Q: What does PBEsol at r2SCAN's lattice give for V_Si–F_i in 4H-SiC (polytype 4H, total charge Q = -3, local symmetry Cs)?
A: The bond length F-C (at the defect) is 1.408 Å.

Q: What does r2SCAN on HSE06 geometries give for In_Ga–V_N in Ga1 N1 (charge +2, spin 1/2, about Cs symmetry, nucleus: Ga with 4 N at 1.92 to 2.01 Å, 5.19 Å from the atom with the most spin) (remark: rough, as it's sensitive to the k-mesh; the isotropic part lacks core polarization; in a test radical the isotropic part was over 25% off the all-electron value)?
A: The isotropic ⁶⁹Ga hyperfine coupling a is 20.6 MHz and the axial ⁶⁹Ga hyperfine coupling b (A∥ = a + 2b) is 1.71 MHz.

Task: estimate the PBEsol ΔSCF on r2SCAN geometries result for N_O–Zr_Al in alpha-Al2O3 (charge 0, atom: Al with 1 N at 1.84 Å and 5 O at 1.86 to 2.01 Å, 1.8 Å from the defect) (remark: such values missed their lab check, which had only other elements).
Answer: core-level Al 2p binding-energy shift (relative to the perfect crystal) -0.53 eV

Q: What does ωB97M-V/SMD//B3LYP-D4 give for the first transition state in the aqueous oxidation of the Si-H bond of Si(SiH3)2(OH)-H (a cluster model of silicon) by H2O2 with F⁻ (3 further explicit waters, etchant at 1 mol/L, its parts already together, multistep oxidation; at this point: Si-O forms and H transfer)?
A: The Si-H Wiberg bond order (bond to the leaving group) is 0.91, the intrinsic atomic orbital charge on the central Si is 0.69 e, the intrinsic atomic orbital charge on the leaving H is -0.16 e and the Si-O Wiberg bond order (forming bond) is 0.29.